DFT results

## scheelite-type CsTcO4 (I41/a), (100) surface, 9.0 Å film
r²SCAN results
surface energy γ: 0.22 J m-2

## Fe3As (P63/mmc), (10-10) surface, 8.7 Å film
PBEsol+SOC results
surface energy γ: 1.13 J m-2

## Co3Pd2 (P6_3/mmc, no. 194), In on the Pd site (In(Pd)), 6.25% In substitution
GGA-PBEsol results
mean density of states in a window of roughly ±0.4 eV centred on E_F: 0.981 states/eV per atom
spin polarisation in the vicinity of the Fermi level: -64.03 %
total magnetic moment per cell: 46.71 Bohr magnetons
highest spin moment of any atom: 1.916 Bohr magnetons

## chalcopyrite CuAlSe2 (I-42d), Pd substituting for Cu, 1 in 16
optB88-vdW results
remark: doubtful
calculated maximum gap around the Fermi energy: 0.736 eV
lab value: undoped CuAlSe2 (chalcopyrite, I-42d): band gap = 2.67 eV